DFT results

formula & symmetry & system & functional & remark & result \\
\hline
Ta5N6 & P63/mcm & O migration by the interstitial mechanism, in the slowest direction, within the (001) plane & RPBE + harmonic transition-state theory on rescaled r2SCAN geometries and vibrations & not checked against measurements; the real crystal is probably full of vacancies, unlike this ideal one; a lower path may have been missed; most of the impurity would be trapped at vacancies, so a measured diffusivity would be lower & common logarithm of the diffusion constant in m² s⁻¹ at 100 °C -36.8; common logarithm of the diffusion constant in m² s⁻¹ at 400 °C -23.1; common logarithm of the diffusion constant in m² s⁻¹ at 800 °C -16.7; diffusion activation energy Q (from the slope of the Arrhenius plot at 400 °C) 2.28 eV; log10 D$_{0}$ (D$_{0}$ in m²/s, T = 400 °C) -6.0 \\
Ni$_{3}$Al (trinickel aluminide) & Pm-3m & diffusion of interstitial Cl & r2SCAN+rVV10 + harmonic transition-state theory on rescaled r2SCAN geometries and vibrations & not checked against measurements; run without spin, though r2SCAN would give the crystal moments; the small cell strains the interstitial, raising its energy; the small cell strains the saddle, raising its energy; most of the impurity would be trapped at vacancies, so a measured diffusivity would be lower & common logarithm of the diffusion constant in m² s⁻¹ at 100 °C -22.4; common logarithm of the diffusion constant in m² s⁻¹ at 400 °C -15.2; common logarithm of the diffusion constant in m² s⁻¹ at 800 °C -11.9; log10 D$_{0}$ (D$_{0}$ in m²/s, T = 400 °C) -6.4 \\
TiSi (titanium monosilicide) & Pnma & diffusion of interstitial Br, Br sitting on an Si site, Si displaced, lowest-diffusivity direction, parallel to [001] & RPBE + harmonic transition-state theory on rescaled r2SCAN geometries and vibrations & not checked against measurements; the lowest interstitial has a host atom off its site, which may take a high barrier to reach; in the undisturbed crystal it would dissolve less, bind to vacancies more strongly and perhaps move faster; the small cell strains the interstitial, raising its energy; the small cell strains the saddle, raising its energy; one saddle of the network is mostly a move of host atoms, with an assumed prefactor; most of the impurity would be trapped at vacancies, so a measured diffusivity would be lower; reaching this path from the most stable site may cost more & common logarithm of the diffusion constant in m² s⁻¹ at 100 °C -28.5; common logarithm of the diffusion constant in m² s⁻¹ at 400 °C -18.9; common logarithm of the diffusion constant in m² s⁻¹ at 800 °C -14.5; diffusion activation energy Q (from the slope of the Arrhenius plot at 400 °C) 1.58 eV; log10 D$_{0}$ (D$_{0}$ in m²/s, T = 400 °C) -7.1 \\
Ta2N & P-31m & He migration by the interstitial mechanism, in the slowest direction, along [001] & r2SCAN + harmonic transition-state theory & not checked against measurements; most of the impurity would be trapped at vacancies, so a measured diffusivity would be lower; reaching this path from the most stable site may cost more & common logarithm of the diffusion constant in m² s⁻¹ at 100 °C -14.6; common logarithm of the diffusion constant in m² s⁻¹ at 400 °C -11.0; common logarithm of the diffusion constant in m² s⁻¹ at 800 °C -9.3; diffusion activation energy Q (from the slope of the Arrhenius plot at 400 °C) 0.60 eV; log10 D$_{0}$ (D$_{0}$ in m²/s, T = 400 °C) -6.5 \\